Simulation summary

InGaSe2 (indium gallium selenide) (Cm), sheet, 1-layer / PBE+D3(BJ) / cleaving energy: 0.30 J m-2
Mg4ZnSe5 (I4/m), neutral Se vacancy (next to 4 Mg and 2 Zn), 30-atom cell / DFT-PBE / average outward breathing displacement of the defect's nearest neighbours: 0.311 Å / maximum host-atom displacement Δr_max: 0.335 Å
Si3C (R3m), (11-20) surface, 9.9 Å film / DFT-r2SCAN (remark: doubtful) / N(E) within ~0.2 eV of EF: 0.202 states/eV per atom
magnesium iodide, sheet / PBE+D3(BJ) / ionization potential (IP): 6.26 eV